{"formula": "C interstitial near the nitrided SiO₂/4H-SiC interface on the polar faces", "case": "0.4 Å into the 4H-SiC from interface 1, the Si face, (0001), of 4H-SiC against nitrided SiO2, bonded to 4 Si at charge +2, bonded to 4 Si at charge -2", "xc": "HISS", "remark": "one site in one model; shallow levels aren't counted; the defect moves or rebonds away from this site; a charge may be bound only by the small cell; its depth differs with its charge", "thermodynamically stable charge state with EF at the 4H-SiC valence band maximum [e]": 2, "most stable charge state when EF lies at the CBM of 4H-SiC [e]": -2}
{"formula": "InP", "sg": "F-43m", "case": "ordered alloy with Ga on 1 of 8 In sites, neutral In7GaP8 cell of symmetry F-43m, in tension along [111], other stresses relaxed", "xc": "DFT (r2SCAN)", "transverse strain ε⊥ orthogonal to [11̄0] and the load under an applied tensile strain of 13.8% [%]": -1.9, "transverse strain ε⊥ orthogonal to [11̄0] and the load under an applied tensile strain of 15% [%]": -1.9, "transverse strain ε⊥ orthogonal to [11̄0] and the load under an applied tensile strain of 17.5% [%]": -2.0}
{"formula": "baddeleyite (zirconia)", "case": "Se_{O}, charge -1, spin 1/2, on the O site with 3 Zr at a mean 2.09 Å, about C1 symmetry, nucleus: Zr with 7 O at 2.04 to 2.34 Å and 1 Se at 3.42 Å, 4.03 Å from the atom with the most spin", "xc": "r²SCAN on HSE06 geometries", "net spin within the atom's Voronoi cell [electrons]": 0.033}
{"formula": "α-cristobalite SiO2(101) with 4.9 single silanols per nm²", "case": "band of the bend of CH bonded to two C and Hf (mixed with the C-C stretch of CH bonded to two C and Hf; the 4th highest in wavenumber of 6 such; 4 modes per cell) at the reacting site after the step O-H* + HfCp2Cl2 → O-Hf(C5H5)2Cl* + HCl, 1.6 nm² cell", "xc": "DFT (PBEsol)", "remark": "not checked against measurements; the product may have lower forms; rough, from few k-points", "IIR per cell (in-plane, x + y) [km/mol]": 50}
{"formula": "GaAs(110) (clean surface)", "case": "etch step F2(g) → F (on 1 As) + F (on 1 Ga) (F2 breaking its F-F bond), cell area 1.35 nm²", "xc": "r²SCAN+rVV10", "shift in the cell's outward dipole moment in the adsorbed-product state, referenced to the surface before the step [e Å]": -0.32}
{"formula": "bare TiN(100)", "case": "C atom (bonded to 3 H and C) of intact adsorbed HNEtMe, coverage 0.86 per nm²", "xc": "RPBE ΔSCF on r²SCAN+rVV10 geometries", "remark": "its lab check passed, but had no case like this; the hole is probably overscreened in this small cell", "C 1s binding energy (referenced to the Fermi level, calibrated to one measured line) [eV]": 286.29}
{"formula": "rhombohedral lanthanum aluminate", "sg": "R3̄c", "case": "N_{O}–Si_{Al} center, most stable configuration of each charge state", "xc": "hybrid DFT (HSE06)", "remark": "rough, as the host's stress is far from linear; not checked against measurements", "minimum principal component of the elastic dipole tensor for q = 0 (positive = expansive) [eV]": -5.8, "second-largest principal component of the elastic dipole tensor for charge state 0 (positive if the defect expands the lattice) [eV]": -4.4, "largest eigenvalue of the defect force-dipole tensor at charge 0 (positive when the defect expands the lattice) [eV]": -0.7}
{"formula": "Ge diffusion along the Σ5 (310)[001] symmetric tilt grain boundary in bcc Mo", "xc": "DFT (PBEsol)", "remark": "the same calculation in r2SCAN missed its lab check", "energy of Ge in the substitutional position above its ground-state configuration there [eV]": 0.00, "energy of the Ge interstitial/interstitialcy relative to the lowest-energy Ge configuration there [eV]": 1.05}
{"formula": "missing nitrogen atom with 2 added hydrogen atoms near the interface of Si₃N₄ with the polar faces of GaN", "case": "Si₃N₄/GaN interface #1 (Ga-polar, (0001)), 1.5 Å on the amorphous Si₃N₄ side", "xc": "TASK", "remark": "one site in one model; the same calculation in HSE06 missed its lab check", "+1/-1 trap level above the GaN valence band edge [eV]": 2.33}
{"formula": "a free-standing (001) film of 6 cation layers cut from antipolar orthorhombic (Pbca) Hf0.5Zr0.5O2", "case": "indexed on a 10.0 × 5.2 × 5.1 Å cell, Hf and Zr in alternate planes, at -1.5% biaxial strain, bare", "xc": "r²SCAN+rVV10", "remark": "not checked against measurements; it may have no barrier to the lower form; only metastable", "specific surface energy (mean of both faces, relative to the equally strained crystal) [J m-2]": 2.1, "energy with respect to strain-free monoclinic bulk (P21/c) [meV per cation]": 611.5, "E_rel with respect to the lowest minimum located for this film [meV per cation]": 42, "abs. face-to-face vacuum-level offset [eV]": 0.00}
{"formula": "w-aluminum nitride", "case": "Mg_{Al}–Vac_{Al} center, charge 0, spin 1, about Cs symmetry, nucleus: N with 2 Al at 1.85 Å and 1 Mg at 2.02 Å, 3.5 Å from the atom with the most spin", "xc": "hybrid DFT (HSE06)", "remark": "the ground state is unsure; may be spin-contaminated", "¹⁴N isotropic hyperfine coupling constant [MHz]": -9.37, "¹⁴N anisotropic hyperfine constant b (A∥ = a + 2b) [MHz]": -17.8, "quadrupolar coupling constant CQ for nitrogen-14 [MHz]": 6.65, "η_EFG": 0.18, "net spin within the atom's Voronoi cell [electrons]": -0.806, "s-projected spin magnetization within the atom's PAW sphere [electrons]": -0.017}
{"formula": "amorphous Al₂O₃ bearing 7.2 OH groups per square nanometer", "case": "C atom (in a molecule with no bond to the surface; bonded to 3 H and C; one of 3 alike) of intact adsorbed (2,4-dimethylpentadienyl)(ethylcyclopentadienyl)ruthenium, 0.90 nm⁻² coverage", "xc": "r²SCAN ΔSCF on r²SCAN+rVV10 geometries", "remark": "not checked against measurements; one small patch, and a learned potential made the glass; the surface is metastable, as it has a lower form", "core-level C 1s binding-energy shift (relative to C bonded to 3 H and C in gaseous Ru(EtCp)(dmpd), C-C 1.50 Å) [eV]": -0.48, "initial-state part of the C 1s shift (relative to C bonded to 3 H and C in gaseous Ru(EtCp)(dmpd), C-C 1.50 Å) [eV]": 0.35, "final-state (screening) part of the C 1s shift (relative to C bonded to 3 H and C in gaseous Ru(EtCp)(dmpd), C-C 1.50 Å) [eV]": -0.83}